Calculated properties

1. Be2B2O5 in No. 4: r2SCANh calculated min. direct gap 10.29 eV, mass per unit volume 3.14 g/cc, energy above the convex hull of competing phases 34 meV atom⁻¹
2. TiSeI in P21/c, no spin: r2SCAN+rVV10 mass per unit volume 5.30 g/cc, crystal binding energy relative to isolated atoms 4.09 eV/atom, density of states at the Fermi level 0.993 per eV per atom